DFT results

- bare monoclinic HfO2(-111), surface O atom (bonded to 2 Hf, and to Mg of the adsorbate; level with the adsorbate-free surface's top heavy atom) beside intact adsorbed MgCp2, coverage 0.76 per nm²: PBEsol ΔSCF on r²SCAN+rVV10 geometries (remark: its lab check passed, but had no case like this; partly dissociated, with a bond stretched by over 18%) core-level O 1s binding energy (from the vacuum level of the adsorbate-free surface, calibrated to one measured line) 535.09 eV, core-level O 1s binding-energy shift (relative to the substrate's own line) -0.56 eV